## amorphous ternary oxide containing indium and zinc in a mole ratio of 1 to 2, Zn atom (bonded to 4 O; 2.87 Å from the defect) at interstitial H (charge +1; as a hydroxyl; nearest metals Zn at 2.5 Å, Zn at 2.6 Å, Zn at 2.6 Å, Zn at 2.7 Å and Zn at 2.9 Å)
HSE06 on r2SCAN geometries results
remark: such values missed their lab check; a learned potential made the glass
quadrupole coupling C_Q of ⁶⁷Zn: -21.3 MHz